DFT results

PBE predicts that a (1 1 1)-oriented surface of Au (14.1 Å thick) has a near-Fermi-level density of states (DOS, window half-width ≈ 0.2 eV) of 0.248 states/eV per atom.
PBEsol gives a (0 0 1)-oriented surface of bct In (13.7 Å thick) (remark: doubtful) a near-Fermi-level density of states (DOS, window half-width ≈ 0.2 eV) of 0.463 states/eV per atom.